Q: What does r2SCAN give for triclinic Rh2Ni6Cr3 (P-1)?
A: The electronic density of states at the Fermi level N(EF) is 1.04 per eV per atom.

Task: estimate the r2SCAN result for YIrCu4 (F-43m).
Answer: electronic density of states at the Fermi level N(EF) 0.68 per eV per atom

Q: What does r2SCAN give for tetragonal IrMg2 (I4/mcm)?
A: The electronic density of states at the Fermi level N(EF) is 0.43 per eV per atom.

Task: estimate the r2SCAN result for triclinic V3S5 (P-1).
Answer: electronic density of states at the Fermi level N(EF) 0.35 per eV per atom

Q: What does r2SCAN give for tetragonal Pt3PdCa2As4 (P-4m2)?
A: The electronic density of states at the Fermi level N(EF) is 0.50 per eV per atom.

Q: What does r2SCAN give for orthorhombic CoMnY (Imma)?
A: The electronic density of states at the Fermi level N(EF) is 0.65 per eV per atom.

Q: What does r2SCAN give for cubic TlSr (Pm-3m)?
A: The electronic density of states at the Fermi level N(EF) is 0.52 per eV per atom.

Task: estimate the r2SCAN result for SrNb2Ir2 (I4/mmm).
Answer: electronic density of states at the Fermi level N(EF) 0.52 per eV per atom